The (231) surface plane of Pt$_{5}$HgBa$_{12}$O$_{18}$ [P$\bar{1}$] was studied in r²SCAN, where its specific surface energy equals 0.64 J/m².
The (110) surface of KTl2In3Te2Se4 [I4/mcm] was studied in r²SCAN+rVV10, where its specific surface energy equals 0.30 J/m².
The (10-2) surface of Gd8CuGa7O24 [P21/c] was studied in r²SCAN, where its specific surface energy equals 1.40 J/m².
Within r²SCAN, the (201) surface plane of Hf$_{2}$O$_{10}$P$_{2}$ [Cmce] is found to have a specific surface energy of 0.88 J/m².
Within r²SCAN, the (01$\bar{1}$5) surface plane of Hf$_{3}$CO [R3m] is found to have a specific surface energy of 1.89 J/m².
Within r²SCAN+rVV10, the (110) surface plane of AlBeHgCuTe$_{4}$ [I$\bar{4}$] (remark: may be polar) is found to have a specific surface energy of 0.50 J/m².
Within r²SCAN+rVV10, the (11$\bar{2}$6) surface plane of Mg$_{3}$Cs$_{4}$GeI$_{12}$ [R$\bar{3}$m] is found to have a specific surface energy of 0.22 J/m².
Within r²SCAN+rVV10, the (100) surface plane of Be$_{3}$ZnSe$_{4}$ [Pmn2$_{1}$] is found to have a specific surface energy of 0.60 J/m².
The (010) surface plane of Sc$_{5}$AsS$_{6}$ [P$\bar{1}$] was studied in r²SCAN, where its specific surface energy equals 0.67 J/m².
Within r²SCAN+rVV10, the (110) surface of AlTaO4 [C2/m] is found to have a specific surface energy of 1.23 J/m².
Within r²SCAN, the (102) surface plane of SnMg$_{2}$SiN$_{4}$ [I$\bar{4}$2m] is found to have a specific surface energy of 1.91 J/m².
The (331) surface plane of Ta$_{2}$Cd$_{2}$O$_{7}$ [Fd$\bar{3}$m] was studied in r²SCAN, where its specific surface energy equals 1.45 J/m².
Within r²SCAN+rVV10, the (130) surface plane of CuY$_{2}$KSe$_{4}$ [Cmcm] is found to have a specific surface energy of 0.57 J/m².
The (230) surface plane of CdLi$_{2}$SiTe$_{4}$ [Pmn2$_{1}$] was studied in r²SCAN+rVV10, where its specific surface energy equals 0.31 J/m².
The (001) surface plane of W$_{4}$Y$_{5}$LaSb$_{2}$O$_{24}$ [P2] was studied in GGA-PBEsol (remark: perhaps lowered by a distortion), where its specific surface energy equals 0.88 J/m².
The (0001) surface plane of Zr$_{2}$Mg$_{6}$C [P$\bar{3}$m1] was studied in r²SCAN, where its specific surface energy equals 0.70 J/m².
The (130) surface plane of Rh$_{5}$Ge$_{3}$ [Pbam] was studied in r²SCAN, where its specific surface energy equals 1.72 J/m².
The (0001) surface plane of Sc$_{2}$BAs$_{3}$O$_{12}$ [P6$_{3}$/m] was studied in r²SCAN, where its specific surface energy equals 0.93 J/m².
The (11$\bar{2}$0) surface plane of MnVSi$_{4}$ [P6$_{4}$22] (spin polarisation off) was studied in r²SCAN (remark: may be polar), where its specific surface energy equals 2.11 J/m².
The (131) surface plane of In$_{6}$Ni$_{3}$Te [Fmm2] (spin polarisation off) was studied in r²SCAN, where its specific surface energy equals 0.58 J/m².
The (10$\bar{1}$0) surface plane of hexagonal NbSi$_{2}$ was studied in r²SCAN, where its specific surface energy equals 2.27 J/m².
The (0001) surface plane of GaS [R$\bar{3}$m] was studied in r²SCAN, where its specific surface energy equals 0.03 J/m².
Within r²SCAN, the (0001) surface of LaAlGe3O9 [R-3] is found to have a specific surface energy of 0.23 J/m².
Within r²SCAN, the (001) surface plane of Sn$_{7}$Al$_{16}$HgO$_{32}$ [Pm] is found to have a specific surface energy of 0.91 J/m².
The (001) surface plane of Ag$_{2}$SrGeS$_{4}$ [I222] was studied in r²SCAN+rVV10, where its specific surface energy equals 0.53 J/m².
Within r²SCAN, the (100) surface plane of VAl$_{31}$Te$_{18}$S$_{30}$ [P1] is found to have a specific surface energy of 0.48 J/m².
Within r²SCAN+rVV10, the (11$\bar{2}$0) surface plane of Mo$_{3}$CsSe$_{3}$ [P6$_{3}$/m] is found to have a specific surface energy of 0.37 J/m².
The (112) surface plane of Sn$_{4}$Au$_{4}$Hf$_{3}$ [I$\bar{4}$2m] was studied in r²SCAN (remark: may be polar), where its specific surface energy equals 1.38 J/m².
The (22$\bar{1}$) surface plane of Ga$_{3}$Ni$_{2}$Li$_{2}$ [C2/m] (spin polarisation off) was studied in r²SCAN (remark: perhaps lowered by a distortion), where its specific surface energy equals 0.57 J/m².
Within r²SCAN+rVV10, the (152) surface plane of ZrAgCsS$_{3}$ [Cmcm] is found to have a specific surface energy of 0.51 J/m².
The (110) surface plane of half-Heusler PtHfGe was studied in r²SCAN, where its specific surface energy equals 2.16 J/m².
Within r²SCAN, the (010) surface of VRu2Ir [Cmcm] is found to have a specific surface energy of 2.82 J/m².